First-principles data

hybrid DFT (HSE06) predicts that a tungsten–aluminum defect pair (W_Hf–Al_Zr) in ordered Hf₀.₅Zr₀.₅O₂ [Pc] (ordered alloy, ground-state structure in each charge state) (remark: the supercell may bias an open shell's anisotropy; it may have changed its form; a charge isn't stable at this strain; not checked against measurements) has a change in formation energy at +2% biaxial strain in the (001) plane (charge 0) of 242 meV.
hybrid DFT (HSE06) gives a zinc–yttrium defect pair (Zn_Al–Y_Al) in wurtzite AlN [P6₃mc] (ground-state structure at each charge state q) (remark: a charge isn't stable at this strain; not checked against measurements) a change in formation energy at +2% biaxial strain in the (001) plane (charge +1, Fermi level at the valence band top) of -606 meV.